DFT results

[ωB97M-V/C-PCM//B3LYP-D4] Si–O bond cleavage in Si(OH)₃-OSi(OH)₃ (a cluster model of SiO₂) by HF in aqueous solution, A-type (associative) path, +1 explicit H2O, 1 M etchant (remark: this method missed its lab check): G(reactant complex) − G(separated reactants) at 25 °C = 18.9 kJ/mol, Gibbs energy of activation for TS1 measured from the separated reactants (Si-F formation and H transfer, 25 °C) = 72.6 kJ/mol, G_rel of the 1st intermediate (adduct, T = 25 °C, referenced to separated reactants) = 41.7 kJ/mol, G_rel of the 2nd TS (H transfer, 25 °C, reference: reactants at infinite separation) = 42.2 kJ/mol, ΔG of the second intermediate vs. separated reactants (adduct, 25 °C) = 23.1 kJ/mol, free energy of the third transition state (2 hydrogen transfers) relative to the isolated reactants at 25 °C = 63.6 kJ/mol
[rev-vdW-DF2] bare (110)-oriented W, band of the C-O stretch of O bonded to C and W (one mode per cell) at the reacting site after the step Mo(CO)6 → Mo(CO)5* + CO*, cell area 1.1 nm² (remark: such values missed their lab check in r2SCAN+rVV10; the product may have lower forms): harmonic wavenumber = 1173 cm-1